Computed values

Compound  Case  Theory  Remark  Result
β-ZrF$_{4}$(100) slab  ligand transfer F* + HCOOH → HCOO* + HF, which hands HCOO to a top Zr atom (originally bonded to 6 F), 1.54 nm^2 surface supercell  rev-vdW-DF2//r²SCAN+rVV10  not checked against measurements; the product has a lower form  reaction energy ΔE = E(separated products) − E(separated reactants) 0.55 eV; desorption energy of the product molecule 0.68 eV
the reaction CH3OH* → CH2OH* + H* on Mo(321) precovered with 6.3 I per nm²  1.11 nm² cell  r²SCAN+rVV10//rev-vdW-DF2  not checked against measurements  ΔE$_{rxn}$ (species adsorbed separately) -0.11 eV
Ni(tmeda)Cl2(ads) + AlCl2(ads) → Ni(tmeda)Cl(ads) + AlCl3(ads) on Ni2Al3(10-11) with Al termination  tmeda: tetramethylethylenediamine  RPBE//rev-vdW-DF2  this method puts whole depositions too far uphill  ΔE$_{rxn}$ (species adsorbed separately) -0.81 eV
HCl_ads + O_ads -> OH_ads + Cl_ads on Ti$_{5}$Si$_{3}$(0001) (mixed Si/Ti-terminated)  -  RPBE//rev-vdW-DF2  not checked against measurements; the program warned about an electronic state; an adsorbed atom has sunk below the surface  ΔE$_{rxn}$ (species adsorbed separately) -1.34 eV
SiCO glass without hydrogen (carbon content 9 at.%, represented by Si$_{42}$C$_{10}$O$_{64}$)  reaction Si-C + HCl → Si-Cl + H-C of one molecule with one Si-C bond, lowest-lying among such bonds considered  r²SCAN+rVV10  this method missed its lab check on reaction energies; the glass is a bond-switching model  E(product) − E(empty glass) − E(free molecule) -1.84 eV
scission of a ring bond in cyclo[CCCHCHCH]*, yielding CCHCHCHC*, on Rh(100)  -  r²SCAN+rVV10//rev-vdW-DF2  not checked against measurements  ΔE$_{rxn}$ (species adsorbed separately) -0.91 eV
the reaction Ni(Cp)* → Ni(cyclo[CCHCHCHCH])* + H* on Al-terminated NiAl(100)  -  rev-vdW-DF2  this method puts whole depositions too far uphill  ΔE$_{rxn}$ (species adsorbed separately) 0.10 eV
amorphous GeS$_{2}$ network  reaction S-S + CH3OH → S-OCH3 + H-S of one molecule with one S-S bond, one selected 2.06 Å bond with a low TS, the attacked S bonded to 1 S and 1 Ge, the leaving S bonded to 1 S and 1 Ge at 100° to the bond  r²SCAN on r²SCAN+rVV10 geometries  the same calculation in r2SCAN+rVV10 missed its lab check on reaction energies; a learned potential made the glass; other bonds change too  E(product) − E(empty glass) − E(free molecule) 1.48 eV